rhombohedral Sc$_{2}$AsPO$_{6}$ in R3m, no. 160 by RPA@r2SCAN => energy of mixing from ScAsO3 and ScPO3 in the R3m structure -1.142 meV/atom